Relaxed structures from a DFT study of these cases:
- N on Si's site with added H near the interface of nitrided SiO2 on 4H-SiC(11-20)
- N on Si's site near the interface of nitrided SiO2 on 4H-SiC(11-20)

They can include metastable forms and reference structures, such as a clean host or a free molecule. Learned potentials proposed many of the starting structures, and made any amorphous part.

A periodic cell (C68H5N13O60Si106), relaxed in r2SCAN:
252
Lattice="10.6618 0 0 0 10.0772 0 0.2082 1.0451 27.3764" pbc="T T T"
Si 2.634 0.173 0.605
C 2.722 2.134 0.567
Si 0.947 2.884 0.642
Si 8.015 0.405 0.732
Si 9.948 5.39 0.684
Si 6.196 7.819 0.721
C 6.302 9.692 0.712
Si 6.265 2.857 0.788
Si 4.585 5.29 0.783
Si 0.933 7.845 0.779
N 7.851 2.155 0.916
N 0.873 4.647 0.858
N 6.21 4.609 0.904
N 4.622 7.041 0.915
N 10.007 7.14 0.907
N 1.004 9.608 0.859
C 0.039 2.131 2.139
C 8.932 4.672 2.128
C 3.617 9.662 2.137
Si 0.074 0.242 2.179
Si 5.374 0.267 2.211
Si 3.58 2.748 2.208
Si 8.909 2.781 2.182
C 3.58 4.645 2.226
Si 1.816 5.276 2.209
Si 7.162 5.288 2.205
C 1.872 7.157 2.228
C 7.202 7.175 2.165
Si 3.644 7.756 2.217
Si 8.977 7.803 2.19
C 8.96 9.705 2.164
C 5.346 2.15 2.252
Si 2.718 0.222 3.721
Si 8.068 0.252 3.744
C 2.692 2.121 3.734
Si 0.916 2.756 3.729
Si 9.819 5.287 3.732
Si 6.296 7.802 3.749
C 6.284 9.694 3.743
C 8.062 2.155 3.757
Si 6.269 2.771 3.77
C 0.932 4.649 3.755
C 6.283 4.665 3.766
Si 4.492 5.278 3.769
C 4.515 7.179 3.776
C 9.827 7.188 3.76
Si 0.955 7.798 3.764
C 0.936 9.691 3.75
Si 0.058 0.244 5.293
Si 5.393 0.242 5.289
C 0.048 2.137 5.283
C 5.38 2.138 5.295
Si 3.597 2.754 5.282
Si 8.937 2.766 5.296
C 3.602 4.644 5.296
C 8.937 4.656 5.28
Si 1.824 5.277 5.292
Si 7.162 5.287 5.298
C 1.839 7.175 5.298
C 7.172 7.182 5.298
Si 3.619 7.8 5.301
Si 8.947 7.804 5.299
C 3.612 9.689 5.277
C 8.942 9.693 5.288
C 2.713 2.136 6.827
C 8.046 2.141 6.835
Si 0.937 2.76 6.824
Si 6.268 2.764 6.829
C 0.94 4.649 6.83
C 6.273 4.655 6.834
Si 4.495 5.279 6.832
Si 9.829 5.285 6.824
C 4.501 7.176 6.84
C 9.832 7.179 6.837
Si 0.947 7.8 6.833
Si 6.279 7.802 6.843
C 0.945 9.689 6.839
C 6.276 9.689 6.837
Si 2.72 10.32 6.826
Si 8.054 10.324 6.831
C 5.377 2.134 8.356
C 10.711 2.137 8.366
Si 3.601 2.759 8.37
Si 8.934 2.763 8.374
C 3.604 4.649 8.366
C 8.939 4.652 8.362
Si 1.828 5.28 8.367
Si 7.166 5.289 8.367
C 1.832 7.176 8.366
C 7.172 7.184 8.392
Si 3.61 7.801 8.374
Si 8.946 7.804 8.376
C 3.606 9.689 8.374
C 8.943 9.692 8.372
Si 5.385 10.318 8.375
Si 10.72 10.321 8.384
C 2.706 2.134 9.915
C 8.04 2.142 9.916
Si 0.931 2.756 9.909
Si 6.26 2.778 9.879
C 0.939 4.649 9.903
C 6.274 4.65 9.885
Si 4.5 5.28 9.898
Si 9.825 5.28 9.904
C 4.513 7.176 9.899
C 9.824 7.178 9.918
Si 0.959 7.797 9.912
Si 6.279 7.793 9.947
C 0.943 9.685 9.943
C 6.277 9.692 9.932
Si 2.727 10.315 9.928
Si 8.052 10.326 9.907
C 10.709 2.127 11.447
C 5.354 2.2 11.392
Si 3.579 2.785 11.45
C 8.938 4.64 11.44
C 3.611 4.662 11.43
Si 7.153 5.237 11.433
Si 1.838 5.278 11.434
C 1.886 7.186 11.423
Si 5.395 10.413 11.421
Si 8.936 2.762 11.461
C 7.115 7.116 11.526
Si 3.702 7.791 11.464
Si 8.932 7.788 11.464
C 3.643 9.701 11.48
C 8.9 9.692 11.46
Si 10.705 10.307 11.493
C 6.376 7.437 12.898
N 6.288 10.18 12.92
C 2.673 2.152 13.044
C 8.053 2.179 13.036
Si 0.896 2.722 13.019
Si 6.252 2.755 12.963
C 0.939 4.633 12.983
C 6.266 4.603 12.988
Si 4.506 5.258 12.983
Si 9.849 5.284 12.959
C 4.777 7.114 12.983
C 9.911 7.173 12.969
Si 1.032 7.801 12.975
H 6.367 8.496 12.974
Si 2.715 10.343 13.018
Si 8.044 10.383 12.995
C 0.952 9.68 13.091
N 7.249 7.027 14.077
N 2.148 7.125 14.173
N 10.577 1.992 14.33
N 5.222 2.219 14.291
N 3.496 4.642 14.313
N 8.939 9.581 14.307
Si 5.376 10.561 14.348
Si 7.224 5.314 14.421
Si 1.903 5.412 14.401
Si 3.756 7.808 14.42
Si 8.831 7.806 14.361
C 3.739 9.684 14.434
Si 9.008 2.778 14.539
Si 3.634 2.905 14.478
C 9.002 4.66 14.539
Si 10.561 10.313 14.557
H 3.264 9.984 15.38
O 6.384 10.102 15.513
O 0.893 5.292 15.703
O 9.459 7.119 15.725
H 8.413 2.271 15.796
O 6.467 4.912 15.795
Si 9.932 5.539 15.897
O 4.265 7.322 15.881
O 3.115 2.537 15.995
O 0.391 9.867 16.073
O 4.161 4.685 17.126
Si 6.428 10.025 17.106
Si 5.749 5.044 17.216
Si 3.333 3.328 17.412
O 9.53 5.073 17.395
Si 4.683 7.6 17.411
O 5.18 9.127 17.592
O 7.807 9.36 17.556
O 6.415 1.429 17.7
Si 0.53 9.964 17.703
O 5.871 6.557 17.765
O 0.405 1.442 18.1
O 1.901 3.59 18.087
O 6.412 3.994 18.242
O 1.962 9.43 18.237
O 3.453 7.346 18.426
O 4.222 2.491 18.489
O 10.092 9.14 18.579
Si 5.833 2.553 18.68
Si 0.939 2.66 19.001
Si 9.865 5.021 18.973
Si 8.532 9.278 18.994
O 0.432 6.034 19.301
Si 2.758 8.505 19.311
O 10.305 3.529 19.418
O 7.883 8.016 19.765
O 8.615 5.488 19.903
O 8.267 10.579 19.933
O 3.953 9.308 20.044
O 6.303 2.3 20.187
O 1.795 2.154 20.273
O 1.797 7.899 20.468
Si 0.661 6.788 20.721
Si 8.431 6.868 20.753
Si 7.207 1.196 20.95
O 9.901 7.411 21.206
Si 4.56 9.776 21.463
O 6.146 10.142 21.455
Si 2.344 1.83 21.743
O 3.74 1.036 21.82
O 1.033 5.718 21.887
O 7.468 6.639 22.024
O 8.05 1.967 22.103
O 1.175 0.967 22.473
O 4.301 8.588 22.53
O 2.648 3.16 22.622
O 9.69 4.112 22.638
O 7.009 4.228 22.924
Si 8.328 3.279 23.025
Si 0.184 5.16 23.153
Si 6.844 5.804 23.281
O 5.306 6.312 23.545
Si 4.938 7.887 23.836
O 10.177 6.369 23.966
O 6.39 8.537 24.061
Si 1.019 10.846 24.071
Si 2.317 3.394 24.19
O 1.213 4.555 24.235
O 10.13 10.722 24.438
O 1.906 9.591 24.531
O 8.579 2.788 24.557
O 7.691 5.988 24.661
O 1.641 2.066 24.818
O 7.556 10.527 25.022
O 3.601 3.745 25.09
Si 9.098 6.663 25.112
O 4.004 8.224 25.131
O 8.885 8.263 25.05
Si 8.89 1.338 25.193
Si 7.429 8.937 25.203
Si 2.849 9.174 25.774
Si 4.042 3.995 26.622
O 9.539 6.129 26.578
O 6.907 8.402 26.631
O 3.393 10.493 26.62
O 9.167 1.328 26.781
O 5.595 3.477 26.835
H 0.411 3.619 26.784
O 4.111 5.624 26.849
O 1.888 8.37 26.802
H 5.968 11.084 27.2

A periodic cell (C68H5N13O60Si106, charge +2), relaxed in r2SCAN:
252
Lattice="10.6618 0 0 0 10.0772 0 0.2082 1.0451 27.3764" pbc="T T T"
Si 2.632 0.177 0.595
C 2.724 2.136 0.564
Si 0.949 2.887 0.632
Si 8.016 0.406 0.724
Si 9.949 5.393 0.675
Si 6.196 7.822 0.711
C 6.302 9.695 0.708
Si 6.268 2.859 0.781
Si 4.586 5.292 0.774
Si 0.932 7.849 0.771
N 7.852 2.156 0.916
N 0.873 4.649 0.857
N 6.21 4.611 0.905
N 4.623 7.043 0.914
N 10.007 7.142 0.908
N 1.004 9.611 0.859
C 0.041 2.134 2.138
C 8.933 4.674 2.128
C 3.617 9.665 2.134
Si 0.073 0.246 2.17
Si 5.374 0.27 2.201
Si 3.582 2.75 2.198
Si 8.912 2.784 2.173
C 3.581 4.647 2.223
Si 1.818 5.279 2.2
Si 7.164 5.291 2.197
C 1.871 7.16 2.227
C 7.201 7.178 2.164
Si 3.643 7.759 2.206
Si 8.976 7.806 2.182
C 8.96 9.707 2.163
C 5.347 2.152 2.252
Si 2.718 0.224 3.708
Si 8.068 0.254 3.732
C 2.694 2.123 3.734
Si 0.919 2.758 3.719
Si 9.82 5.289 3.721
Si 6.295 7.804 3.737
C 0.938 9.692 3.749
C 6.286 9.696 3.741
C 8.064 2.156 3.758
Si 6.272 2.773 3.762
C 0.933 4.65 3.754
C 6.283 4.667 3.768
Si 4.493 5.28 3.757
C 4.515 7.18 3.773
C 9.827 7.189 3.76
Si 0.954 7.8 3.753
Si 0.06 0.245 5.28
Si 5.393 0.244 5.275
C 0.051 2.139 5.285
C 5.382 2.139 5.302
Si 3.6 2.756 5.271
Si 8.94 2.768 5.285
C 3.603 4.645 5.297
C 8.938 4.657 5.281
Si 1.825 5.278 5.28
Si 7.164 5.289 5.289
C 1.839 7.175 5.298
C 7.172 7.183 5.299
Si 3.618 7.802 5.285
Si 8.947 7.806 5.287
C 3.614 9.691 5.275
C 8.944 9.694 5.287
C 2.717 2.137 6.832
C 8.049 2.142 6.839
Si 0.941 2.762 6.813
Si 6.273 2.767 6.822
C 0.941 4.649 6.832
C 6.274 4.657 6.841
Si 4.495 5.281 6.819
Si 9.831 5.285 6.81
C 4.501 7.177 6.837
C 9.832 7.179 6.838
Si 0.946 7.802 6.818
Si 6.277 7.805 6.827
C 0.947 9.69 6.838
C 6.278 9.691 6.835
Si 2.721 10.322 6.81
Si 8.057 10.325 6.815
Si 3.605 7.804 8.348
C 5.382 2.14 8.374
C 10.716 2.137 8.372
Si 3.603 2.76 8.361
Si 8.941 2.763 8.36
C 3.605 4.648 8.369
C 8.941 4.651 8.367
Si 1.827 5.281 8.354
Si 7.171 5.289 8.355
C 1.83 7.176 8.365
C 7.174 7.182 8.399
Si 8.949 7.806 8.361
C 3.609 9.692 8.373
C 8.948 9.692 8.369
Si 0.063 10.322 8.369
Si 5.385 10.322 8.355
C 2.714 2.134 9.93
C 8.046 2.139 9.923
Si 0.935 2.756 9.901
Si 6.271 2.767 9.885
C 0.941 4.647 9.909
C 6.275 4.661 9.906
Si 4.494 5.282 9.881
Si 9.828 5.279 9.89
C 4.51 7.174 9.886
C 9.824 7.174 9.921
Si 0.964 7.798 9.897
Si 6.26 7.808 9.909
C 0.949 9.685 9.943
C 6.283 9.691 9.92
Si 2.729 10.313 9.912
Si 8.061 10.321 9.888
C 5.363 2.154 11.435
C 3.619 4.665 11.439
Si 7.154 5.225 11.437
Si 1.834 5.273 11.429
C 1.892 7.18 11.421
Si 3.697 7.791 11.426
C 8.915 9.686 11.45
Si 5.405 10.349 11.415
C 10.718 2.129 11.458
Si 3.586 2.775 11.452
Si 8.941 2.751 11.452
C 8.933 4.652 11.452
Si 8.972 7.797 11.459
C 3.643 9.688 11.48
Si 10.719 10.306 11.483
C 7.091 7.209 11.562
Si 6.302 2.756 12.91
C 6.381 7.284 12.857
N 6.301 9.953 12.908
C 8.045 2.134 13.038
Si 0.897 2.717 13.028
C 0.943 4.625 12.994
C 6.267 4.592 13.003
Si 4.505 5.241 12.979
Si 9.855 5.279 12.964
C 4.847 7.148 12.966
C 9.925 7.166 12.971
Si 1.052 7.802 12.968
Si 2.721 10.32 13.012
Si 8.049 10.327 12.978
C 2.698 2.135 13.067
C 0.958 9.679 13.097
N 7.181 7.083 14.014
N 2.182 7.112 14.155
N 10.573 1.996 14.34
N 3.503 4.642 14.321
Si 8.857 7.822 14.337
N 8.95 9.574 14.303
Si 5.417 10.369 14.322
N 5.286 2.178 14.354
Si 7.2 5.314 14.448
Si 1.889 5.415 14.409
Si 3.774 7.78 14.437
C 3.743 9.65 14.43
Si 9.002 2.77 14.542
Si 3.578 2.91 14.5
C 8.977 4.673 14.538
Si 10.575 10.31 14.575
H 5.791 2.445 15.209
H 3.299 9.957 15.389
O 6.426 10.091 15.517
O 0.866 5.331 15.696
O 9.378 7.114 15.717
H 8.385 2.278 15.796
O 6.42 4.904 15.796
Si 9.904 5.548 15.921
O 4.306 7.306 15.877
O 3.188 2.533 16.03
O 0.402 9.853 16.073
O 4.151 4.703 17.146
Si 6.425 10.047 17.131
Si 5.736 5.066 17.258
O 9.501 5.078 17.4
Si 4.683 7.613 17.427
Si 3.328 3.347 17.471
O 6.337 1.495 17.601
O 5.164 9.149 17.561
O 7.804 9.42 17.595
Si 0.534 9.955 17.722
O 5.887 6.583 17.764
O 0.391 1.436 18.086
O 1.868 3.58 18.065
O 6.417 4.007 18.248
O 1.973 9.432 18.238
O 3.44 7.346 18.404
O 4.217 2.533 18.551
O 10.092 9.115 18.566
Si 5.835 2.567 18.702
Si 0.912 2.651 19.008
Si 9.844 5.019 18.993
Si 8.545 9.273 19.03
O 0.418 6.023 19.299
Si 2.756 8.499 19.324
O 10.271 3.515 19.397
O 7.87 8.002 19.752
O 8.59 5.485 19.905
O 3.976 9.274 20.036
O 8.306 10.569 19.97
O 6.352 2.272 20.167
O 1.781 2.158 20.264
O 1.786 7.888 20.457
Si 0.648 6.78 20.726
Si 8.414 6.865 20.766
Si 7.231 1.178 20.984
O 9.889 7.416 21.19
O 6.153 10.13 21.446
Si 4.564 9.768 21.465
Si 2.344 1.828 21.739
O 3.745 1.04 21.767
O 1.02 5.709 21.88
O 7.452 6.642 22.028
O 8.05 1.964 22.129
O 1.184 0.954 22.463
O 4.293 8.593 22.536
O 2.653 3.157 22.612
O 9.686 4.108 22.637
O 7.005 4.229 22.925
Si 8.325 3.285 23.046
Si 0.18 5.153 23.16
Si 6.833 5.803 23.293
O 5.297 6.313 23.549
Si 4.934 7.888 23.843
O 10.172 6.366 23.962
O 6.387 8.54 24.057
Si 1.019 10.842 24.064
Si 2.322 3.391 24.183
O 1.218 4.552 24.23
O 10.128 10.731 24.424
O 1.901 9.586 24.528
O 8.578 2.798 24.575
O 7.686 5.989 24.665
O 1.647 2.062 24.807
O 8.885 8.265 25.044
O 7.557 10.531 25.022
O 3.607 3.742 25.083
Si 9.095 6.665 25.109
O 4.005 8.225 25.137
Si 8.893 1.34 25.193
Si 7.43 8.941 25.197
Si 2.846 9.174 25.77
Si 4.046 3.996 26.612
O 9.537 6.131 26.576
O 6.91 8.402 26.628
O 3.39 10.493 26.618
O 9.174 1.322 26.782
O 5.597 3.477 26.835
H 0.407 3.618 26.78
O 4.112 5.624 26.846
O 1.889 8.37 26.802
H 5.97 11.087 27.194

A periodic cell (C68H5N13O60Si106, charge +2), relaxed in r2SCAN:
252
Lattice="10.6618 0 0 0 10.0772 0 0.2082 1.0451 27.3764" pbc="T T T"
Si 2.63 0.179 0.596
C 2.721 2.139 0.564
Si 0.946 2.889 0.632
Si 8.013 0.409 0.724
Si 9.945 5.395 0.675
Si 6.193 7.825 0.712
C 6.299 9.697 0.709
Si 6.265 2.862 0.781
Si 4.584 5.295 0.774
Si 0.928 7.851 0.772
N 7.85 2.159 0.916
N 6.207 4.614 0.905
N 0.87 4.651 0.857
N 4.62 7.046 0.915
N 10.004 7.144 0.909
N 1.001 9.614 0.86
C 0.039 2.137 2.138
C 8.93 4.677 2.128
C 3.614 9.668 2.136
Si 0.07 0.249 2.171
Si 5.371 0.272 2.202
Si 3.579 2.753 2.198
Si 8.91 2.787 2.174
C 3.578 4.65 2.223
Si 1.815 5.282 2.2
Si 7.161 5.294 2.197
C 1.868 7.163 2.228
C 7.199 7.181 2.165
Si 3.64 7.762 2.207
Si 8.973 7.808 2.182
C 8.958 9.709 2.164
C 5.345 2.155 2.251
Si 2.716 0.227 3.709
Si 8.066 0.257 3.733
C 2.692 2.126 3.733
Si 0.916 2.761 3.718
Si 9.818 5.292 3.721
Si 6.292 7.807 3.738
C 6.283 9.699 3.742
C 8.061 2.159 3.758
Si 6.269 2.776 3.761
C 0.93 4.653 3.754
C 6.281 4.669 3.768
Si 4.49 5.283 3.757
C 4.512 7.183 3.774
C 9.824 7.192 3.761
Si 0.952 7.802 3.754
C 0.935 9.695 3.751
Si 0.057 0.249 5.282
Si 5.391 0.247 5.276
C 0.048 2.142 5.284
C 5.379 2.142 5.299
Si 3.597 2.759 5.27
Si 8.937 2.77 5.285
C 3.6 4.648 5.297
C 8.935 4.659 5.282
Si 1.823 5.281 5.28
Si 7.161 5.292 5.289
C 1.836 7.179 5.299
C 7.169 7.186 5.3
Si 3.615 7.805 5.287
Si 8.944 7.809 5.288
C 3.611 9.694 5.277
C 8.941 9.697 5.291
C 2.714 2.14 6.83
C 8.046 2.145 6.838
Si 0.938 2.765 6.812
Si 6.269 2.769 6.819
C 0.938 4.653 6.832
C 6.272 4.66 6.84
Si 4.493 5.284 6.819
Si 9.828 5.288 6.81
C 4.498 7.18 6.838
C 9.829 7.182 6.839
Si 0.943 7.805 6.819
Si 6.274 7.807 6.827
C 0.944 9.693 6.842
C 6.275 9.694 6.838
Si 2.719 10.326 6.812
Si 8.053 10.329 6.818
C 5.379 2.143 8.365
C 10.713 2.14 8.37
Si 3.601 2.763 8.36
Si 8.938 2.765 8.36
C 3.602 4.651 8.368
C 8.938 4.654 8.367
Si 1.826 5.284 8.354
Si 7.168 5.291 8.355
C 1.827 7.18 8.367
C 7.171 7.185 8.399
Si 3.603 7.807 8.35
Si 8.945 7.807 8.361
C 3.605 9.695 8.376
C 8.945 9.693 8.378
Si 5.382 10.327 8.357
Si 10.722 10.326 8.372
C 2.71 2.139 9.926
C 8.043 2.141 9.921
Si 0.933 2.76 9.898
Si 6.263 2.768 9.882
C 0.938 4.651 9.909
C 6.273 4.664 9.903
Si 4.492 5.283 9.882
Si 9.826 5.279 9.889
C 4.507 7.178 9.887
C 9.821 7.176 9.921
Si 0.962 7.802 9.9
Si 6.256 7.809 9.908
C 0.944 9.688 9.95
C 6.28 9.693 9.927
Si 2.727 10.319 9.916
Si 8.053 10.325 9.891
C 5.368 2.164 11.412
C 3.619 4.67 11.438
Si 7.144 5.213 11.443
Si 1.838 5.276 11.426
C 1.891 7.185 11.424
Si 3.7 7.797 11.43
Si 5.395 10.364 11.421
C 10.707 2.135 11.455
Si 3.588 2.772 11.454
Si 8.929 2.755 11.451
C 8.929 4.654 11.452
Si 8.962 7.79 11.451
C 3.636 9.692 11.483
C 8.918 9.681 11.475
Si 10.719 10.318 11.485
C 7.088 7.207 11.56
C 6.373 7.286 12.85
N 6.284 9.961 12.921
Si 7.988 10.36 12.923
C 8.032 2.14 13.036
Si 0.91 2.73 13.01
Si 6.242 2.736 12.966
C 0.945 4.634 12.99
C 6.261 4.587 13.003
Si 4.504 5.238 12.986
Si 9.856 5.267 12.961
C 4.85 7.156 12.965
C 9.928 7.171 12.964
Si 1.067 7.795 12.977
Si 2.735 10.338 13.022
C 2.681 2.144 13.057
C 0.955 9.675 13.105
N 7.179 7.068 14.011
N 2.189 7.109 14.162
N 10.582 2.006 14.333
N 5.239 2.156 14.281
N 3.513 4.632 14.316
Si 8.841 7.716 14.317
Si 5.397 10.491 14.346
Si 1.911 5.401 14.411
Si 3.786 7.795 14.443
N 8.906 9.568 14.373
C 3.747 9.661 14.445
Si 8.994 2.764 14.534
Si 3.652 2.878 14.495
C 8.975 4.662 14.538
Si 7.184 5.286 14.452
Si 10.678 10.358 14.583
H 8.383 9.828 15.221
H 3.283 9.957 15.398
O 6.435 10.079 15.518
O 0.871 5.319 15.691
O 9.378 7.092 15.718
H 8.415 2.238 15.792
O 6.446 4.958 15.827
Si 9.913 5.517 15.925
O 4.313 7.293 15.877
O 3.135 2.531 16.006
O 0.382 9.875 16.092
O 4.144 4.688 17.131
Si 6.402 10.035 17.137
Si 5.724 5.053 17.268
Si 3.317 3.329 17.439
O 9.507 5.059 17.404
Si 4.663 7.595 17.432
O 7.804 9.389 17.549
O 5.149 9.132 17.565
O 6.366 1.45 17.676
O 5.85 6.564 17.809
Si 0.529 9.981 17.752
O 0.372 1.459 18.096
O 1.87 3.587 18.067
O 6.403 3.989 18.253
O 1.967 9.463 18.258
O 3.397 7.351 18.388
O 4.202 2.505 18.518
O 10.077 9.132 18.566
Si 5.814 2.554 18.71
Si 0.918 2.669 19.018
Si 9.841 5.025 19
Si 8.522 9.279 19.011
O 0.405 6.046 19.294
Si 2.748 8.504 19.329
O 10.282 3.533 19.424
O 7.857 8.01 19.743
O 8.58 5.494 19.899
O 8.26 10.584 19.929
O 3.983 9.254 20.038
O 6.301 2.284 20.195
O 1.785 2.156 20.265
O 1.77 7.906 20.462
Si 0.634 6.794 20.726
Si 8.4 6.873 20.761
Si 7.206 1.187 20.975
O 9.873 7.427 21.19
Si 4.563 9.756 21.468
O 6.15 10.123 21.453
Si 2.344 1.823 21.741
O 3.738 1.025 21.766
O 1.008 5.717 21.873
O 7.439 6.646 22.022
O 8.05 1.964 22.111
O 1.179 0.957 22.465
O 4.289 8.584 22.54
O 2.66 3.151 22.613
O 9.684 4.107 22.631
O 7.004 4.228 22.916
Si 8.323 3.282 23.034
Si 0.175 5.154 23.154
Si 6.828 5.8 23.289
O 5.293 6.306 23.553
Si 4.93 7.882 23.848
O 10.17 6.364 23.961
O 6.383 8.535 24.061
Si 1.016 10.843 24.066
Si 2.322 3.391 24.181
O 1.218 4.553 24.219
O 10.127 10.727 24.428
O 1.902 9.589 24.528
O 8.574 2.793 24.563
O 7.685 5.985 24.66
O 1.643 2.065 24.807
O 8.881 8.262 25.043
O 7.553 10.528 25.02
O 3.604 3.744 25.084
Si 9.092 6.663 25.107
O 4.001 8.222 25.141
Si 8.889 1.338 25.19
Si 7.426 8.938 25.198
Si 2.844 9.175 25.771
Si 4.043 3.999 26.612
O 9.533 6.131 26.576
O 6.909 8.402 26.63
O 3.388 10.494 26.62
O 9.168 1.326 26.78
O 5.595 3.48 26.834
H 0.405 3.621 26.779
O 4.109 5.627 26.846
O 1.884 8.372 26.803
H 5.966 11.089 27.195
